Calculated properties

crystal, system, method, remark, result
atomic I adsorbed on Si-terminated CoSi2(111) precovered with 1.3 iPr-amd per nm², "1.49 nm² cell, iPr-amd: N,N'-diisopropylacetamidinate", rev-vdW-DF2, this method missed its lab check on clean surfaces, adsorption energy E_ads (negative = bound) -2.57 eV
"SiMe3(NMe2) adsorbed on bare tetragonal W2N(001), of the β-Mo2N type", "molecular adsorption, coverage 0.68 nm⁻²", r²SCAN+rVV10, "this method missed its lab check; the surface is metastable, as it has a lower form; at best metastable, as a reacted form is lower in r2SCAN+rVV10", adsorption energy (negative if bound) -1.75 eV
"CF2 adsorbed on fluorinated α-Al2O3(0001), with 5.1 terminal F and 5.1 bridging F per nm²", "coverage 0.73 per nm², intact", r²SCAN+rVV10, not checked against measurements, adsorption energy (negative if bound) -1.11 eV
TaCl₅ on a fluorinated bixbyite In₂O₃(111) slab with 3.4 F in bridging sites per nm², "molecular adsorption, coverage 0.56 nm⁻²", RPBE-D3//r²SCAN+rVV10, not checked against measurements; a bond of the surface opens, adsorption energy (negative if bound) -1.43 eV